Calculated properties

| Compound | System | Theory | Remark | Electronic energy of the first transition state relative to the separated reactants (Ge-Cl forms) [kJ/mol] |
|---|---|---|---|---|
| aqueous Ge-Se scission with HCl as the etching species (GeH2(OH)-SeGeH3 cluster for GeSe) | with 3 extra water molecules treated explicitly, 1 mol L⁻¹ preassembled etchant, via an associative pathway | ωB97M-V/SMD//B3LYP-D4 | this method missed its lab check; no saddle was found, so a constrained structure stands in for it | 0.2 |